Simulation summary

DFT (r2SCAN) gives the TiNiRh2 (113) surface (P42/mmc) (spin polarization neglected) a surface energy σ of 2.57 J/m². DFT (r2SCAN) predicts that MoFeSn (F-43m) has a modulus of rigidity of 64 GPa and a modulus of elasticity of 172 GPa. DFT (r2SCAN) gives HfGeO4 (I-4) a magnetic moment per atom of 0.00 μB per atom. r2SCAN+rVV10 predicts that V2O3(SO4)2 (C2) (spin polarization neglected) has a ΔEf of -1.85 eV per atom. r2SCAN+rVV10 predicts that La3MnGaSe7 (P63) has a largest atom-resolved magnetic moment of 4.32 Bohr magnetons, a saturation magnetisation μ_0M_s of 0.00 T and a min(E_non-FM) − EFM of -77 meV per magnetic atom. r2SCAN+rVV10 gives Rb2TeSe3 (P213) a modulus of rigidity of 3 GPa and a modulus of elasticity of 8 GPa. DFT (r2SCAN) gives LiMg2ZnInO5 (Cm) a ΔEf of -2.27 eV per atom. r2SCAN+rVV10 predicts that NaBa5As2O (I4/mcm) has a ΔEf of -1.33 eV per atom. DFT (r2SCAN) predicts that the Rb2PdGeO4 (112) surface (P42/m) has an ionization energy of 4.66 eV. DFT (r2SCAN) predicts that Y4Sc3Pd4 (Cmc21) has an atomic volume of 23.4 Å3/atom. r2SCAN+U with independent particles and HSE06's gap, where absorption reaches 1 per μm gives CoGeTeO6 (P42nm) (gap: HSE06, wavelength: 589, thickness: 500) (remark: 1.07 eV above the gap) a photon energy at which the absorption coefficient reaches 1 μm⁻¹ of 2.81 eV. HSE06, as a correction to r2SCAN+rVV10 predicts that the Cu2HgSiSe3S (110) surface (Cm) (remark: about 0.4 eV more on a face of like energy; a learned potential puts a cut that couldn't be used 0.11 J/m² lower) has an ionization potential from the HSE06 hybrid functional of 5.35 eV and a depth of the HSE06 conduction band edge below the vacuum level at the most stable surface of 4.24 eV. DD-r2SCANH with spin-orbit coupling gives K2MoO4 (Fd-3m) a calculated band gap of 8.30 eV. DFT (r2SCAN) predicts that MnPdAu (P1) has a calculated band gap of 0.00 eV. DFT (r2SCAN) gives the Cd12As7Te2 (112) surface (C2/m) a vacuum work function of 4.96 eV. r2SCAN+rVV10 predicts that the GaGeS (0001) surface (R-3m) has a surface energy σ of 0.13 J/m². r2SCAN+U gives GdGaTiO5 (Pbam) (remark: the magnetic order is undecided) a magnetic moment per atom of 0.00 μB per atom. r2SCAN+rVV10 gives KAg2VO4 (C2/c) an interband spacing to the next-higher band at the electron band edge of 0.68 eV, a minimum splitting between the top two valence bands near the VBM of 0.33 eV, a lowest hole effective mass in any crystal direction of 1.13 m0, a mh* along the heaviest direction of 2.92 m0, an energy separation between the VBM and the opposite-spin valence band edge of 0.00 eV and a VB1–VB2 splitting at the VBM of 0.68 eV. r2SCAN, harmonic gives HfTi2O6 (I41/amd) a lowest zone-center optical phonon frequency from r2SCAN (imaginary modes shown as negative) of -123 cm⁻¹, a highest Γ-point phonon frequency without LO-TO splitting (r2SCAN) of 715 cm⁻¹, a min. cell-doubling phonon freq. (r2SCAN, imaginary as negative) of -123 cm⁻¹, a softest unstable phonon frequency calculated with the r2SCAN functional (negative, or 0 if there is none) of -123 cm⁻¹ and a highest frequency in the r²SCAN phonon dispersion of 871 cm⁻¹. DFT (r2SCAN) gives Rb2Zn2ThSeS4 (C2/m) a ΔEf of -1.49 eV per atom. DFT (r2SCAN) gives RaSiTeSe2 (Pnma) a magnetic moment per atom of 0.00 μB per atom. DFT (r2SCAN) predicts that TlSr2MoReTcO12 (C2/c) (remark: the magnetic order is undecided) has a largest atom-resolved magnetic moment of 0.41 Bohr magnetons, a saturation magnetisation μ_0M_s of 0.04 T and a min(E_non-FM) − EFM of 0.0 meV per magnetic atom. r2SCAN+rVV10 gives Mg5Sn3Si2P10 (I-4) a modulus of rigidity of 32 GPa and a modulus of elasticity of 83 GPa. r2SCAN, against HSE06's band edges gives a H_i center in wurtzite-derived BeCN2 a donor level below the CBM of 3.14 eV, an acceptor ionization energy of 3.77 eV, a depth of the deepest CTL from the closest band edge of 3.14 eV and a ΔE_form(H_i, q = +1, EF = E_VBM) for a H2 gas reservoir of 0.62 eV.